First-principles data

NbB₂ (niobium boride) [P6/mmm, No. 191], Zn diffusion via vacancies, occupying the Nb lattice site, associated with a missing Nb atom by RPBE on r2SCAN geometries (remark: the same calculation in r2SCAN missed its lab check; an upper bound) => Ea for diffusion at constant cv 5.10 eV
the aqueous equilibrium [CuBr(H2O)4]⁺ + Br⁻ ⇌ [CuBr2(H2O)3] + H2O by ωB97M-V/C-PCM//B3LYP-D4 with no outer waters (remark: the same calculation in ωB97M-V/SMD missed its lab check) => log₁₀ K_bind (25 °C) 5.6
hexagonal La2O3 [P-3m1], Hf on La's site next to interstitial H, charge -1, spin 1/2, about Cs symmetry, nucleus: La with 7 O at 2.36 to 2.84 Å, 3.86 Å from the atom with the most spin by PBEsol on HSE06 geometries (remark: hardly checked against measurements for such a metal; a lower, rearranged state exists; the cell is far too small for this state; the orbital term is left out, and may be large; the isotropic part lacks core polarization) => isotropic hyperfine constant a_iso of ¹³⁹La -1.82 MHz, anisotropic ¹³⁹La hyperfine coupling constant b (A∥ = a + 2b) 5.07 MHz
InF₃ bulk phase [R-3c], etch reaction InF3(s) + N2H4(g) → InF3(N2H4)(g) by ωB97M-V//r2SCAN+rVV10 (remark: only r2SCAN+rVV10 has a lab check's verdict) => overall reaction energy per removed atom 1.94 eV
amorphous indium gallium zinc oxide with an atomic ratio of In:Ga:Zn = 4:1:1, In atom (bonded to 5 O; 2.58 Å from the defect) at interstitial H (charge -1; as a hydroxyl; nearest metals In at 2.4 Å, Ga at 2.5 Å, In at 2.5 Å, In at 2.6 Å and Zn at 2.7 Å) by LAK on r2SCAN geometries (remark: such values missed their lab check, which had only other elements; a learned potential made the glass; it may ionize in a larger cell; metals trap two of the electrons, and in HSE06 such forms are almost never as stable as charge +1; includes a lasting rearrangement of the glass) => ¹¹⁵In quadrupole coupling C_Q (eQV_zz/h) -184 MHz
Al(Me-amd)(C2H5)2 adsorbed on Al/Ir-terminated IrAl(110), Me-amd: N,N'-dimethylacetamidinate by detailed balance with unit sticking on optB88-vdW//rev-vdW-DF2 (remark: the same calculation in rev-vdW-DF2 missed its lab check on binding energies) => log10 k_des(200 °C) in s⁻¹ -0.3
outward migration of H at the FM Co(0001) surface, H loading 10.5 atoms/nm² (5 per cell), one atom—the most weakly bound—moving from its preferred site 2.15–4.3 Å deep to its preferred site ≤ 2.15 Å deep, rest of the layer on the surface, without tunneling by RPBE + harmonic transition-state theory on rescaled rev-vdW-DF2 geometries and vibrations (remark: not checked against measurements) => log10 k (k in s⁻¹) at 200 °C 6.3, log10 k (k in s⁻¹) at 300 °C 7.5, log10 k (k in s⁻¹) at 400 °C 8.3
ordered AlSb₀.₅As₀.₅ [P-4m2, No. 115], C incorporated on the As sublattice, ordered compound, μi set to the pure elements by rev-vdW-DF2 with HSE06 band edges (remark: not checked against measurements) => formation energy (EF = Eg/2) 1.83 eV, favored charge state for the Fermi level at the gap center -1 e
TiO₂(001) (anatase, hydroxylated, terminal OH at 4.7 nm⁻²), N atom (in C8H26N4Zr; bonded to 2 C and Zr; one of 2 alike) of reacted Zr(NMe2)4 (turned into C8H26N4Zr (with H2 from the slab, on O)), adsorbate coverage of 0.78 per nm² by HSE06 ΔSCF on r2SCAN+rVV10 geometries (remark: its lab check passed, but had no case like this; the real surface's full reconstruction is left out; other products may be lower) => binding energy Eb of the nitrogen 1s level with respect to the vacuum level of the surface without adsorbates (calibrated to one measured line) 403.19 eV
sublimation Au2(C10H17N2)2(s) → Au2(C10H17N2)2(g) (C10H17N2 has SMILES CC1(C)CC2CC(C)(C)[N-]C2=N1), orthorhombic molecular crystal in Pbca with 4 formula units in the unit cell by r2SCAN+rVV10//rev-vdW-DF2 (remark: the same calculation in rev-vdW-DF2 missed its lab check on differences between like compounds) => ΔH_sub(298 K) 167.0 kJ/mol
a-In-Zn-O (cation ratio In:Zn = 5:1), O atom (bonded to 1 In and 3 Zn; 2.91 Å from the defect) at two interstitial H from a split H2 (charge 0; as one H on metal and a hydroxyl; the metals nearest to either H are In at 1.8 Å, Zn at 2.3 Å, In at 2.6 Å, In at 2.8 Å and In at 3.2 Å) by HSE06 on r2SCAN geometries (remark: such values missed their lab check; a learned potential made the glass; the sign means little, as η is near 1) => ¹⁷O C_Q -1.69 MHz
InGaZnO₄ (space group R3m) with 4% Sb substitution on the Zn sublattice (4.9×10²⁰ cm⁻³), crystal with separate Ga and Zn layers, neutral dopants in a periodic supercell, undoped r2SCAN lattice parameters, Cs site symmetry, without SOC by TASK on r2SCAN geometries (remark: not checked against measurements) => calculated VBM-referenced mean energy of the in-gap impurity band (IB) 1.35 eV, calculated lower edge of the in-gap impurity band relative to the VBM 1.28 eV, calculated upper edge of the dopant-induced band in the gap with respect to the valence-band maximum 1.37 eV, electron filling of the in-gap dopant band 100 %, Sb-projected weight of the in-gap impurity band 30 %, weight of the in-gap impurity band on the neighbors of Sb 51 %
CH₃ on CO-precovered Mo(110) (12.5 CO/nm²), surface cell area 1.12 nm² by rev-vdW-DF2 (remark: this method missed its lab check on clean surfaces) => energy of adsorption (negative = exothermic) -1.51 eV, adsorption energy difference from the bare surface (positive if weaker) 1.17 eV
the reaction CH3CH(CH3)OH* → CH3CH(CH2)OH* + H* on Rh(111) precovered with 1.9 acac per nm², 1.57 nm² cell, acac: acetylacetonate by harmonic transition-state theory on optB88-vdW//rev-vdW-DF2 (remark: the same calculation in rev-vdW-DF2 missed its lab check on clean surfaces' barriers; any barrier to entering the layer is left out; may be too fast, as any rise to the separated fragments isn't counted) => log10 γ (reaction probability per gas-phase collision with the surface, no blocking by the layer, 300 °C) -1.1
exchange reaction Si(CH₃)₄(g) + GeH₄(g) → SiH(CH₃)₃(g) + GeH₃CH₃(g) by transition-state theory with Eckart tunneling on PBE0-D3(BJ)//ωB97X-D3(BJ) (remark: not checked against measurements) => log10 of the bimolecular rate constant in cm³/(molecule·s) at 100 °C (high-pressure limit) -58.9, log10 of the bimolecular rate constant in cm³/(molecule·s) at 200 °C (high-pressure limit) -49.1, log10 of the bimolecular rate constant in cm³/(molecule·s) at 300 °C (high-pressure limit) -42.8, log10 of the bimolecular rate constant in cm³/(molecule·s) at 400 °C (high-pressure limit) -38.3
SiH₃Cl(ads) → SiH₂Cl(ads) + H(ads) on iPr-amd-precovered (1.3 nm⁻²) Co/Si-terminated CoSi(100), 1.56 nm² cell, iPr-amd: N,N'-diisopropylacetamidinate by harmonic transition-state theory on RPBE//rev-vdW-DF2 (remark: it may split as it lands) => log10 of the rate constant of the forward reaction in s⁻¹ at 200 °C 10.2, log10 of the rate constant of the forward reaction in s⁻¹ at 300 °C 10.8, log10 of the rate constant of the forward reaction in s⁻¹ at 400 °C 11.2
amorphous In2O3, In atom (bonded to 6 O; 3.48 Å from the defect) at an O vacancy holding two H (charge 0; as two H on metals; the missing O was bonded to 4 In; nearest metals In at 2.1 Å, In at 2.2 Å, In at 2.4 Å, In at 2.9 Å and In at 3.9 Å) by r²SCAN (remark: such values missed their lab check, which had only other elements; a learned potential made the glass) => ¹¹⁵In quadrupole coupling C_Q (eQV_zz/h) 129 MHz, asymmetry parameter η of the electric field gradient tensor 0.58
excess Au atom dissolved in methylated organosilicate (SiCOH), one –CH3 per Si, charge state -1, EF at midgap, averaged over the lowest-energy site of each cell by DD-PBE0 on r2SCAN geometries (remark: not checked against measurements; the glass is a bond-switching model) => solution energy relative to an isolated Au atom 0.98 eV
ZnInGaO₄ (zinc indium gallium oxide) [R3m, No. 160], Br incorporated on the O sublattice, ordered model, O site with 1 Ga and 3 Zn neighbors, q = +1, defect density 1e20 cm⁻³, without phonon-carrier scattering by r2SCAN + T-matrix and Boltzmann transport (remark: this method missed its lab check on dopants that give free carriers; the defect's scattering is probably a little low; the real, disordered material conducts heat much less well) => κ_lat perpendicular to c at 300 K 20.3 W/m-K, κph(300 K) along c 14.5 W/m-K
GaMe3 adsorbed on bare β-Si3N4(10-10), coverage 0.76 per nm², reacted: split into GaCH3 (on N) and 2 × CH3 (on Si), 2 Ga-C bonds opened by r2SCAN+rVV10 (remark: not checked against measurements; other products may be lower) => energy of reactive adsorption from the gas phase, negative for exothermic adsorption -7.35 eV
m-HfO₂, pair made of N incorporated on the O sublattice and Sr incorporated on the Hf sublattice, charge +2, spin 1/2, on the O site with 3 Hf at a mean 2.08 Å, about C1 symmetry, nucleus: N with 2 O at 1.34 to 1.38 Å, 3 Hf at 2.44 to 2.91 Å and 1 Sr at 2.99 Å, part of the defect and with the most spin by HSE => isotropic ¹⁴N hfcc 44.7 MHz, axial part b of the ¹⁴N hyperfine interaction (A∥ = a_iso + 2b) 43.0 MHz, e²Qq/h (¹⁴N) 5.09 MHz, ηQ 0.39, spin-up minus spin-down electron count in the atom's Voronoi cell 0.682 electrons, integrated s spin density inside the atomic PAW sphere 0.024 electrons
adsorbate-free Pt(111) surface, ordered monolayer of the phosphonic acid C10H6F17O3P (R-PO(OH)2 → RPO3* + H2, R = 1H,1H,2H,2H-perfluorodecyl), packing density 3 molecules/nm², 1 per supercell by optB88-vdW on rev-vdW-DF2 geometries (remark: not checked against measurements) => monolayer formation energy per molecule from the uncoated substrate and the vapor (negative values favorable) -1.01 eV
cubic diamond (C), W substitutional, total spin moment of 0 μB in the -2 charge state and 1 μB in the -3 charge state by HSE (remark: an unsure charge correction) => (-2/-3) triple acceptor level above the valence band 5.21 eV, (-2/-3) triple acceptor level below the conduction band 0.09 eV
gas-phase reaction of Cu(acac)2 with SiH₂Cl₂ to form Cu(SiHCl₂)(acac) and acetylacetone (Hacac), Hacac: acetylacetone (enol), acac: acetylacetonate by transition-state theory with Eckart tunneling on PW6B95-D3(BJ)//ωB97X-D3(BJ) (remark: not checked against measurements) => log10 of the bimolecular rate constant in cm³/(molecule·s) at 100 °C (high-pressure limit) -33.0, log10 of the bimolecular rate constant in cm³/(molecule·s) at 200 °C (high-pressure limit) -29.2, log10 of the bimolecular rate constant in cm³/(molecule·s) at 300 °C (high-pressure limit) -26.7, log10 of the bimolecular rate constant in cm³/(molecule·s) at 400 °C (high-pressure limit) -24.9